Calculated properties

Tl3Y2PuS6 in C2/m; r²SCAN+rVV10; Tl 6s orbital occupancy per atom 1.9; VBM-referenced center of mass of the occupied Tl 6s partial DOS -4.82 eV; Tl 6p orbital occupancy per atom 0.9; Y 4d orbital occupancy per atom 1.7; Pu 6d orbital occupancy per atom 2.1; Pu 5f orbital occupancy per atom 5.3
Y-Ga-Al compound YGa₆Al in #123; r2SCAN meta-GGA; Y 4d orbital occupancy per atom 2.4; occupied Y 4d band centre relative to EF -2.44 eV; Ga 4s orbital occupancy per atom 1.2; occupied Ga 4s band centre relative to EF -5.60 eV; Ga 4p orbital occupancy per atom 1.9; occupied Ga 4p band centre relative to EF -3.70 eV
Ir-In-Sn compound Ir₅In₂Sn₅ in #107; r2SCAN meta-GGA; Sn 5s orbital occupancy per atom 1.4; occupied Sn 5s band centre relative to EF -7.98 eV; Sn 5p orbital occupancy per atom 2.5; occupied Sn 5p band centre relative to EF -3.97 eV
Ca₂Ir₄ZnP₃ (calcium iridium zinc phosphide) in #115; r2SCAN meta-GGA; Ir 5d orbital occupancy per atom 8.1; occupied Ir 5d band centre relative to EF -3.36 eV; Zn 3d orbital occupancy per atom 9.9; occupied Zn 3d band centre relative to EF -7.71 eV; P 3p orbital occupancy per atom 3.7; occupied P 3p band centre relative to EF -5.25 eV
K₃GdP₂S₈ in #4; r²SCAN+rVV10; S 3p orbital occupancy per atom 4.7; VBM-referenced center of mass of the occupied S 3p partial DOS -2.22 eV
Ca-Rh-Sn compound Ca₈Rh₂Sn in #12; r2SCAN meta-GGA; Rh 4d orbital occupancy per atom 9.1; occupied Rh 4d band centre relative to EF -1.79 eV; Sn 5s orbital occupancy per atom 1.8; occupied Sn 5s band centre relative to EF -6.96 eV; Sn 5p orbital occupancy per atom 4.4; occupied Sn 5p band centre relative to EF -1.55 eV
RbAg₅F₈ (rubidium silver fluoride) in #12; r2SCAN meta-GGA; Rb 4p orbital occupancy per atom 6.0; occupied Rb 4p band centre relative to EF -9.17 eV; Ag 4d orbital occupancy per atom 9.7; occupied Ag 4d band centre relative to EF -2.16 eV; F 2p orbital occupancy per atom 5.7; occupied F 2p band centre relative to EF -3.82 eV
C₁₀H₂₄CdCl₂N₄S₂ in #2; r²SCAN+rVV10; N 2p orbital occupancy per atom 3.8; VBM-referenced center of mass of the occupied N 2p partial DOS -5.53 eV; H 1s orbital occupancy per atom 0.6; VBM-referenced center of mass of the occupied H 1s partial DOS -5.05 eV; Cd 4d orbital occupancy per atom 10; VBM-referenced center of mass of the occupied Cd 4d partial DOS -6.97 eV
C₁₆H₁₂Br₂CuN₈ in #2; r²SCAN+rVV10; Cu 3d orbital occupancy per atom 9.4; VBM-referenced center of mass of the occupied Cu 3d partial DOS -2.48 eV; C 2p orbital occupancy per atom 2.8; VBM-referenced center of mass of the occupied C 2p partial DOS -5.50 eV; N 2p orbital occupancy per atom 3.2; VBM-referenced center of mass of the occupied N 2p partial DOS -5.08 eV
Cs₃Y₂USe₆ (cesium yttrium uranium selenide) in #12; r²SCAN+rVV10; Se 4p orbital occupancy per atom 4.9; VBM-referenced center of mass of the occupied Se 4p partial DOS -3.36 eV
BaMg3Au in P21/m; r2SCAN meta-GGA; Ba 5p orbital occupancy per atom 6.0; occupied Ba 5p band centre relative to EF -13.98 eV; Au 5d orbital occupancy per atom 9.8; occupied Au 5d band centre relative to EF -4.91 eV
Co-Pt compound Co₃Pt₂ in #43; r2SCAN meta-GGA; Co 3d orbital occupancy per atom 7.7; occupied Co 3d band centre relative to EF -2.98 eV; Pt 5d orbital occupancy per atom 9.1; occupied Pt 5d band centre relative to EF -3.88 eV
NaBi(SO₄)₂ in #11; r2SCAN meta-GGA; Bi 6s orbital occupancy per atom 1.9; VBM-referenced center of mass of the occupied Bi 6s partial DOS -7.84 eV; Bi 6p orbital occupancy per atom 1.2; VBM-referenced center of mass of the occupied Bi 6p partial DOS -4.92 eV; S 3p orbital occupancy per atom 1.2; VBM-referenced center of mass of the occupied S 3p partial DOS -6.02 eV
BiAlS₃ (bismuth aluminum sulfide) in #14; r²SCAN+rVV10; Bi 6s orbital occupancy per atom 1.9; VBM-referenced center of mass of the occupied Bi 6s partial DOS -9.85 eV; Bi 6p orbital occupancy per atom 2.2; Al 3p orbital occupancy per atom 1.7; S 3p orbital occupancy per atom 4.7; VBM-referenced center of mass of the occupied S 3p partial DOS -2.23 eV
Ba2TmCu4O8 in Cmmm; r2SCAN meta-GGA; O 2p orbital occupancy per atom 5.1; occupied O 2p band centre relative to EF -3.23 eV
Rb₃Sc₃NpS₈ (rubidium scandium neptunium sulfide) in #166; r²SCAN+rVV10; S 3p orbital occupancy per atom 4.8; VBM-referenced center of mass of the occupied S 3p partial DOS -2.31 eV